WC gives CoFe (Cmm2) (+4.5% biaxial strain in the (010) plane, other dimensions held) (remark: doubtful: it includes the strain energy of another functional's geometry) an energy relative to the unstrained cell of 48.01 meV/atom.
SevenNet-l3i5 (machine-learned potential) predicts that Sn3Ge2SiN8 (Pm) (-1.5% uniaxial strain along [100]) has an energy relative to the unstrained cell of 0.981 meV/atom and a uniaxial stress, positive in tension of -1.418 GPa.
LAK predicts that W2SrBaO8 (I-4, no. 82) (ε_biax = +1.5% in the (001) plane) has an energy relative to the unstrained cell of 2.240 meV/atom and a mean in-plane stress, positive in tension of 1.784 GPa.
PET-OMAD-S (machine-learned potential) gives Ga2InAs3 (I-4m2, no. 119) (ε_biax = +2.4% in the (001) plane) an energy relative to the unstrained cell of 7.009 meV/atom and a mean in-plane stress, positive in tension of 1.887 GPa.
Tersoff (force field) gives Ge7Si (P3m1, no. 156) (ε_biax = -1% in the (0001) plane) an energy relative to the unstrained cell of 2.642 meV/atom and a mean in-plane stress, positive in tension of -1.940 GPa.
MACE-MPA-0 (machine-learned potential) predicts that NbW2Mo2 (Fmm2) (-1.5% biaxial strain in the (001) plane) has an energy relative to the unstrained cell of 11.33 meV/atom and a mean in-plane stress, positive in tension of -7.643 GPa.
PET-OMat-S (machine-learned potential) gives SiO2 (Cc) (+3% uniaxial strain along [010], other dimensions held) an energy relative to the unstrained cell of 2.460 meV/atom and a uniaxial stress, positive in tension of 1.522 GPa.
r2SCAN gives Al3GaN4 (P-4m2, no. 115) (ε_biax = -3.6% in the (110) plane) an energy relative to the unstrained cell of 28.68 meV/atom and a mean in-plane stress, positive in tension of -12.41 GPa.